DFT results

With r2SCAN, we obtain for MgZnF₄ (space group Cmmm) a calculated lowest direct band-gap energy E_dir of 5.891 eV.

With PBEsol, we obtain for PbGeO₂ (space group Cmc2₁) a lowest optical phonon frequency at Γ (imaginary shown as negative) of -75.01 cm-1.

With SevenNet-l3i5 (machine-learned potential), we obtain for BaPbTi₂O₆ (space group Amm2) (remark: doubtful: it relaxed to a cell whose proportions differ from the given one's by over 8%) a V/N of 14.1 A^3/atom.

Calculations on YAl₄N₅ (space group Immm) with PBE yield a hole effective mass (harmonic mean over directions) of 0.447 m₀.

With HSE06@PBE, we obtain for KLiTa₂O₆ (space group R32) (pressurized to 3 GPa) a calculated lowest direct band-gap energy E_dir of 4.481 eV.

With PBEsol, we obtain for MgZnTe2 (space group P-4m2) (+3% biaxial strain in the (001) plane) an energy difference ΔE with respect to the unstrained lattice of 7.678 meV atom⁻¹ and an average in-plane stress (tensile positive) of 1.312 GPa.

With r2SCAN+D3(BJ), we obtain for purple plague (AuAl2) (space group Fm-3m) (on the lattice of AuGa2) a bulk modulus K of 100 GPa.

With PBEsol, we obtain for chalcopyrite ZnGeAs₂ (space group I-42d) (biaxial ε_∥ = +4.5%, (001) plane) an energy difference ΔE with respect to the unstrained lattice of 26.10 meV atom⁻¹ and an average in-plane stress (tensile positive) of 3.980 GPa.